scalar-relativistic MP2 gives an isolated pair of neutral Mg and Pt atoms (lowest electronic state found, relative to the separate atoms) (remark: not checked against measurements; lacks spin-orbit coupling, which matters here; less sure, as one determinant describes the pair poorly) an interatomic potential energy U(r) at r = 1.4 Å of 17.55 eV and an interatomic potential energy U(r) at r = 2.2 Å of -2.084 eV.